| Crystal | Symmetry | System | Theory | Remark | Result |
|---|---|---|---|---|---|
| hafnium dioxide (HfO2) | Pca2_1, orthorhombic | Zr–Y defect pair (Zr_Hf–Y_Hf), charge +1, spin 1, about C1 symmetry, nucleus: Hf with 7 O at 2.02 to 2.18 Å, 2.18 Å from the atom with the most spin | PBEsol on HSE06 geometries | the electron may be partly the host's own | net spin on the atom (in its Voronoi cell) -0.015 electrons |
| 4H-SiC | P63mc | Mg on Si's site next to interstitial C, 4H polytype, charge -1, spin 1/2, on the quasi-cubic site of Si, about Cs symmetry, nucleus: Si with 4 C at 1.82 to 1.91 Å, 3.28 Å from the atom with the most spin, mean of 2 alike | DFT-HSE06 | - | net spin on the atom (in its Voronoi cell) 0.006 electrons; net s spin on the atom (in its PAW sphere) 0.001 electrons; net d spin on the atom (in its PAW sphere) 0.001 electrons |